r²SCAN on HSE06 geometries gives the vacancy-F pair (VLa–FO) in A-type lanthanum sesquioxide (charge -3, spin 1/2, on the O site with 4 La at a mean 2.39 Å, about Cs symmetry, nucleus: F with 3 La at 2.48 to 2.49 Å, part of the defect, 2.48 Å from the atom with the most spin) a net spin within the atom's Voronoi cell of 0.059 electrons.
r²SCAN on HSE06 geometries gives a substitutional W impurity (WC) in cubic diamond (carbon) (charge +1, spin 1/2, about D2d symmetry, nucleus: C with 4 C at 1.52 to 1.54 Å, 5.06 Å from the atom with the most spin, mean of 8 alike) a net spin within the atom's Voronoi cell of 0.001 electrons.
r²SCAN on HSE06 geometries gives an Au substitutional on Sn (AuSn) in cassiterite (tin(IV) oxide) (charge -1, spin 1, about D2h symmetry, nucleus: Sn with 6 O at 2.02 to 2.08 Å, 3.73 Å from the atom with the most spin, mean of 4 alike) (remark: the ground state is unsure) a net spin within the atom's Voronoi cell of 0.004 electrons.
r²SCAN on HSE06 geometries gives the W-Sc pair (WHf–ScHf) in ordered Hf0.5Zr0.5O2 in Pc (polar orthorhombic phase, Hf and Zr in alternate (001) planes, charge 0, spin 1/2, about C1 symmetry, nucleus: Sc with 7 O at 2.06 to 2.49 Å, part of the defect, 3.57 Å from the atom with the most spin) a net spin within the atom's Voronoi cell of 0.001 electrons.
PBEsol on HSE06 geometries gives a defect pair of a vanadium substitutional on Si and a Be substitutional on Si in 4H-carborundum (4H polytype, charge 0, spin 1/2, on the hexagonal site of Si and the quasi-cubic site of Si, about C1 symmetry, nucleus: Si with 4 C at 1.86 to 1.90 Å, 1.86 Å from the atom with the most spin, the 2nd highest in isotropic coupling's size of 3 such) a net spin within the atom's Voronoi cell of 0.008 electrons.
HSE06 predicts that a Ni substitutional on Al (NiAl) in sapphire (aluminum(III) oxide) (charge -2, spin 1/2, about C1 symmetry, nucleus: Al with 6 O at 1.81 to 2.07 Å, 2.76 Å from the atom with the most spin) has a net spin within the atom's Voronoi cell of 0.000 electrons.
r²SCAN on HSE06 geometries predicts that the vacancy-S pair (VGa–SP) in gallium monophosphide (charge 0, spin 1, about C3v symmetry, nucleus: Ga with 4 P at 2.34 to 2.37 Å, 2.34 Å from the atom with the most spin, mean of 3 alike) has a net spin within the atom's Voronoi cell of 0.004 electrons.
r²SCAN on HSE06 geometries gives the Ta-Mg pair (TaHf–MgHf) in o-hafnium(IV) oxide in Pca2_1 (charge 0, spin 1/2, about C1 symmetry, nucleus: Hf with 7 O at 2.02 to 2.26 Å, 2.24 Å from the atom with the most spin) (remark: this charge is never the stable one; the electron may be partly the host's own) a net spin within the atom's Voronoi cell of -0.010 electrons.